Simulation summary

DFT-PBEsol gives Ru2CoCuAl4 (110) [#99] (6.3 Å film) an E_vac − EF of 4.83 eV. r2SCAN+SOC predicts that Si substituting for Al (12-fold site) in Ti2Co3Al3 [P4mm] (1 in 12) has a ΔE_sub of -0.17 eV. DFT-HSE06 gives Pd6CuAs [#139] a computed band gap of 0.00 eV. PBEsol+D3(BJ) predicts that AlGaSe3 [#9] has an average electron effective mass of 0.24 m0. r2SCAN+rVV10 gives the C_N defect (site 8 of 8) in W3Mo3Cr2N8 [#156] (4.17% C) an average DOS within approximately ±0.4 eV of the Fermi level of 0.451 states/eV per atom. DFT (LDA) predicts that Nb6MoRu [#139] has an average DOS within approximately ±0.2 eV of the Fermi level of 0.651 states/eV per atom. vdW-DF2 predicts that NiCu5 (010) [#38] (7.5 Å film) (remark: doubtful: it includes the strain energy of another functional's geometry) has a specific surface energy of 1.11 J m-2. MACE-MPA-0 (machine-learned potential) predicts that the S_P defect (9-fold site) in CaRu6P4 [#187] (1 in 12) has a ΔE_sub of 1.52 eV. SG4 predicts that SrY4Pt4 [#12] (remark: doubtful: it includes the strain energy of another functional's geometry) has a ΔEf of -0.95 eV/atom. vdW-DF2 gives the Fe_Co defect in MnCoNi2 [#123] (12.5% Fe) an average DOS within approximately ±0.4 eV of the Fermi level of 1.298 states/eV per atom, a spin polarization near the Fermi level of 21.42 %, a net magnetic moment of the simulation cell (spin only) of 35.45 μ_B and a largest on-site spin moment of 2.566 μ_B. DFT-PBEsol predicts that fluorite-type PtSn2 (311) (9.7 Å film) has an E_vac − EF of 4.52 eV. MACE-MPA-0 (machine-learned potential) gives PdPtSe4 [#14] a ΔEf of -0.25 eV/atom. DFT-r2SCAN predicts that Ag3Cu2Al3 (11-20) [#156] (4.3 Å film) (remark: doubtful) has an E_vac − EF of 4.42 eV. DFT (LDA) predicts that the N_O defect in Y4O [#221] (1 in 8) (remark: doubtful: it includes the strain energy of another functional's geometry) has a ΔE_sub of 2.84 eV. DD-RSH-CAM gives Li8SrCaBi4 [P2/m] a median energy of optical excitations of 3.327 eV. HSE06+D3(BJ) predicts that a two-dimensional crystal of ZrNbTe4 [#12] (1 layer) (remark: doubtful: it includes the strain energy of another functional's geometry) has a ΔEf of -0.51 eV/atom. DFT-r2SCAN predicts that BaPdSe2 [Cmcm] has a ΔEf of -1.37 eV/atom. DFT (LDA) predicts that IrCu (100) [#12] (10.7 Å film) has an average DOS within approximately ±0.2 eV of the Fermi level of 1.253 states/eV per atom. DFT-HSE06 gives the In_Tl defect in Tl2PdHgCl6 [#12] (1 in 6) a computed largest energy gap near the Fermi level of 2.417 eV and a computed gap between the highest occupied and lowest unoccupied levels of 2.417 eV. PBEsol+D3(BJ) predicts that Cd5STe4 [#8] has a computed largest energy gap near the Fermi level of 0.744 eV and a computed gap between the highest occupied and lowest unoccupied levels of 0.744 eV. BEEF-vdW predicts that the Si_As defect (site 1 of 4) in In5GaAs4Sb2 [#156] (1 in 12) has a computed gap between the highest occupied and lowest unoccupied levels of 0.000 eV. DFT-HSE06 gives Ba4Sr2Ca3 (100) [#12] (9.4 Å film) (remark: doubtful) an average DOS within approximately ±0.2 eV of the Fermi level of 1.295 states/eV per atom. MACE-MPA-0 (machine-learned potential) predicts that the As_In× defect (site 5 of 5) in In5GaP4As2 [#156] (36-atom cell, from the pure elements) has an E_form of 1.57 eV. DFT-PBEsol predicts that the Cd_Cu defect in BaLaCuO4 [#107] (1 in 5) has a ΔE_sub of 0.30 eV.